Formula & Symmetry & System & Method & Result \\
\hline
orthorhombic MgO$_{2}$Sr & Pnma, #62 & - & r²SCAN & average self-force constant of Sr 134 N/m; average self-force constant of Mg 214 N/m; average self-force constant of O 152 N/m \\
orthorhombic dipotassium pentasulfide & P2$_{1}$2$_{1}$2$_{1}$, #19 & hole carriers & r2SCAN + spin-orbit coupling & S (300 K, doping 1e+18 cm⁻³) 656 μV K⁻¹; S (300 K, doping 1e+19 cm⁻³) 457 μV K⁻¹; S (300 K, doping 1e+20 cm⁻³) 260 μV K⁻¹; S (300 K, doping 1e+21 cm⁻³) 77 μV K⁻¹ \\